DFT results

1. COOH adsorbed on Ir(211) precovered with 1.6 acac per nm², 1.82 nm² cell, acac: acetylacetonate: rev-vdW-DF2 (remark: this method missed its lab check on clean surfaces; the layer has a lower arrangement that the search missed; the search may have missed a lower arrangement of the layer; the clean surface's cell may differ in width) change in adsorption energy from the clean surface (positive if weaker) -0.10 eV
2. (CH3)2NNH2(ads) on Ru(0001) with an initial acetylacetonate coverage of 2.5 per nm², 1.59 nm² cell, acac: acetylacetonate: r2SCAN+rVV10//rev-vdW-DF2 (remark: the same calculation in rev-vdW-DF2 missed its lab check on clean surfaces; the clean surface's cell may differ in width) change in adsorption energy from the clean surface (positive if weaker) 0.86 eV
3. Mo(PhEt)2 adsorbed on Mo(110) precovered with 9.1 H per nm², 1.75 nm² cell, PhEt: ethylbenzene: r2SCAN+rVV10//rev-vdW-DF2 (remark: the same calculation in rev-vdW-DF2 missed its lab check on clean surfaces) change in adsorption energy from the clean surface (positive if weaker) 0.26 eV
4. SiH2CH3 adsorbed on Co/Si-terminated CoSi(100) precovered with 3.2 Me-amd per nm², 1.56 nm² cell, Me-amd: N,N'-dimethylacetamidinate: r2SCAN+rVV10//rev-vdW-DF2 (remark: the same calculation in rev-vdW-DF2 missed its lab check on clean surfaces; the layer has a lower arrangement that the search missed; the slab's lower magnetic state isn't used; the clean surface's cell may differ in width) change in adsorption energy from the clean surface (positive if weaker) 1.05 eV
5. SiH3N(CH3)2 adsorbate on Si-terminated CoSi2(111) bearing 9.0 Cl atoms nm⁻², simulation cell of 1.12 nm² in the surface plane: rev-vdW-DF2 (remark: this method missed its lab check on clean surfaces; the surface itself rearranges; may include a further rebuilding of the surface; it binds differently on the clean surface) change in adsorption energy from the clean surface (positive if weaker) 0.59 eV
6. HCO adsorbed on Rh(211) precovered with 1.7 (Cp) per nm², 1.78 nm² cell: optB88-vdW//rev-vdW-DF2 (remark: the same calculation in rev-vdW-DF2 missed its lab check on clean surfaces; the search may have missed a lower arrangement of the layer; the clean surface's cell may differ in width) change in adsorption energy from the clean surface (positive if weaker) -0.13 eV
7. Cu(dmap)2 adsorbed on Al-terminated θ-CuAl2(001) precovered with 21.9 Cu per nm², 1.83 nm² cell, dmap: 1-dimethylamino-2-propoxide: optB88-vdW//rev-vdW-DF2 (remark: the same calculation in rev-vdW-DF2 missed its lab check on clean surfaces; the surface itself rearranges; a bond is so stretched that an adsorbate may be little more than its pieces; the layer has a lower arrangement that the search missed; the layer is metastable; the clean surface was searched harder than the layer) change in adsorption energy from the clean surface (positive if weaker) 0.64 eV